According to r2SCAN+U, monoclinic Cu$_2$Ni$_2$CoO$_5$ (copper nickel cobalt oxide) (space group C2/m) has an energy of formation of -1.03 eV per atom.

At the DFT (r2SCAN) level, BaMn2ThO6 (space group P4/mmm) shows an energy of formation of -2.87 eV per atom.

At the vdW-DF3-opt2 level, monoclinic TlNbOBr$_4$ (space group C2) shows an energy of formation of -1.30 eV per atom.

At the r2SCAN+rVV10 level, monoclinic K$_3$LuBr$_6$ (potassium lutetium bromide) (space group P2$_1$/c) shows an energy of formation of -2.04 eV per atom.

According to DFT (r2SCAN), orthorhombic Ta$_4$BeB$_7$ (tantalum beryllium boride) (space group Cmm2) has an energy of formation of -0.71 eV per atom.

At the DFT (PBE) level, TiNbV4 (space group F-43m) shows an energy of formation of 0.01 eV per atom.

At the r2SCAN+U level, tetragonal AlCrWO$_6$ (aluminum chromium tungsten oxide) (space group P4$_2$nm) shows an energy of formation of -2.59 eV per atom.

At the r2SCAN+rVV10 level, orthorhombic Be(NH$_2$)Br (space group C222$_1$) shows an energy of formation of -0.89 eV per atom.